{"formula": "CaF2-type nickel disilicide", "xc": "PBEsol+DMFT", "largest lasting moment of a d shell in the paramagnet [μB]": 0.023, "largest instantaneous moment of a d shell [μB]": 0.972, "mass enhancement of the quasiparticles": 1.061}
{"formula": "trigonal BaRhSiO6", "sg": "P312, No. 149", "xc": "PBEsol+SOC", "net magnetic moment [μB/atom]": 0.13}
{"formula": "In2AlGaSbAs3", "sg": "Cm", "xc": "DFT (PBEsol)", "formation energy [eV/atom]": -0.21}
{"formula": "tetragonal MgCu2GeTe4", "sg": "I-42m, No. 121", "xc": "DFT (PBEsol)", "formation energy [eV/atom]": -0.23}